crystal & space group & functional & remark & excess enthalpy over a mechanical mixture of I4̄m2 CaMgAg₅ and I4̄m2 CaMgAu₅ [meV per atom] \\
\hline
tetragonal CaMgAg₄Au & I4̄m2, tetragonal & DFT-LDA & doubtful: it includes the strain energy of another functional's geometry & 0.587 \\